According to harmonic transition-state theory on r2SCAN+rVV10//rev-vdW-DF2, the reaction Ru(PhEt)(chd)* → Ru(chd)* + PhEt* on Ru(0001) (PhEt: ethylbenzene, chd: 1,3-cyclohexadiene) (remark: the same calculation in rev-vdW-DF2 missed its lab check on barriers; the path may rise further; only an estimate, as no saddle converged) has a log10 of the forward rate constant in s⁻¹ (200 °C) of -0.6, a log10 of the forward rate constant in s⁻¹ (300 °C) of 1.9, a log10 of the forward rate constant in s⁻¹ (400 °C) of 3.7, a log10 of the backward rate constant in s⁻¹ (300 °C, per site at unit coverages) of -21.9 and a log10 of the reaction probability per collision from the gas (300 °C) of 0.0.

At the harmonic transition-state theory on RPBE//rev-vdW-DF2 level, CH₃N(C)CH₂CH(ads) → CH₃N(C)CH₂C(ads) + H(ads) on CoAl(110) with mixed Al/Co termination (remark: the program warned about an electronic state) shows a log10 of the forward rate constant in s⁻¹ (200 °C) of 12.5, a log10 of the forward rate constant in s⁻¹ (300 °C) of 12.6, a log10 of the forward rate constant in s⁻¹ (400 °C) of 12.7 and a log10 of the backward rate constant in s⁻¹ (300 °C, per site at unit coverages) of 6.3.

According to harmonic transition-state theory on RPBE//rev-vdW-DF2, the reaction Rh(MeCp)* → Rh* + (MeCp)* on Rh(211) has a log10 of the forward rate constant in s⁻¹ (200 °C) of 6.0, a log10 of the forward rate constant in s⁻¹ (300 °C) of 7.2, a log10 of the forward rate constant in s⁻¹ (400 °C) of 7.9 and a log10 of the backward rate constant in s⁻¹ (300 °C, per site at unit coverages) of 8.1.

According to harmonic transition-state theory on rev-vdW-DF2, bond scission in MoO₂Cl₂* giving MoO₂Cl* + Cl* on Si-terminated tetragonal MoSi₂(112) after adsorption of an additional 16.9 Si atoms nm⁻² (surface cell area 1.24 nm²) (remark: this method missed its lab check on clean surfaces' barriers; the surface itself rearranges; the layer rearranges into a lower form than its reference; the layer has a lower arrangement that the search missed; counts from the reactant's rearranged layer; may be too fast, as any rise to the separated fragments isn't counted) has a log10 of the forward rate constant in s⁻¹ (200 °C) of 9.1, a log10 of the forward rate constant in s⁻¹ (300 °C) of 9.7 and a log10 of the forward rate constant in s⁻¹ (400 °C) of 10.1.